{"compound": "Pt3SSe2Te3", "space_group": "P3m1", "system": "+3% uniaxial deformation along [1-100], cell otherwise fixed", "method": "r2SCAN+D3(BJ)", "remark": "without LO-TO splitting", "top zone-centre optical mode [cm-1]": 274}
{"compound": "Zn2Mg3O5", "space_group": "I4/mmm", "system": "P = 3 GPa", "method": "DFT-r2SCAN", "unit-cell edge length a [Å]": 2.975, "c lattice constant [Å]": 21.06, "theoretical density [g/cm^3]": 5.056, "average nearest-neighbour interatomic distance [Å]": 2.087, "shortest O–neighbor distance in the first coordination shell [Å]": 2.069, "distance from O to its farthest first-shell neighbor [Å]": 2.145}
{"compound": "ZnMg3O4", "space_group": "C2/m", "system": "P = 1.5 GPa", "method": "PET-OMat-S (machine-learned potential)", "κl,avg (300 K) [W/(m K)]": 11.76, "mean phonon thermal conductivity κph at 300 K, excluding phonon-isotope scattering [W/(m K)]": 12.16}
{"compound": "Ga3N2As", "space_group": "P3m1", "system": "(10-10) plane strained biaxially by -2%", "method": "DFT-PBEsol", "remark": "without LO-TO splitting", "top zone-centre optical mode [cm-1]": 643}
{"compound": "Lu4Ba3O9", "space_group": "R-3", "method": "SCAN+rVV10", "directional harmonic mean hole mass ⟨1/mh*⟩⁻¹ [m₀]": 1.410}
{"compound": "Pd2LaCaAs2", "space_group": "P-3m1", "method": "optB88-vdW", "formation energy from the elements [eV per atom]": -1.13}
{"compound": "BeCaSbH", "space_group": "P3m1", "method": "PET-OMAD-S (machine-learned potential)", "B0 [GPa]": 54}
{"compound": "Gd3TiO", "space_group": "P-4m2", "system": "on the lattice of Gd3ZrO", "method": "DFT-r2SCAN", "density of states within about 0.4 eV of the Fermi energy [states/eV per atom]": 0.959, "spin polarization near the Fermi level [%]": 2.90, "maximum local spin moment [μ_B]": 7.146}
{"compound": "AlLi3P2", "space_group": "Ibam", "method": "DFT-r2SCAN", "remark": "without LO-TO splitting", "top zone-centre optical mode [cm-1]": 514}
{"compound": "CdAgCa2", "space_group": "Fm-3m", "system": "constrained to the Ca2AgIn lattice", "method": "HSE12s", "density of states within about 0.2 eV of the Fermi energy [states/eV per atom]": 0.809, "average electron speed at the Fermi level [10⁵ m/s]": 6.367}
{"compound": "Ti2SSe3", "space_group": "Pm", "system": "-3% uniaxial strain along [100]", "method": "rVV10", "unit-cell edge length a [Å]": 5.840, "length of lattice vector b [Å]": 3.556, "c lattice constant [Å]": 6.158, "theoretical density [g/cm^3]": 4.736, "average nearest-neighbour interatomic distance [Å]": 2.508, "shortest Se–neighbor distance in the first coordination shell [Å]": 2.569}
{"compound": "Sn2ZrSe6", "space_group": "C2/m", "method": "rVV10", "theoretical E_gap [eV]": 0.00}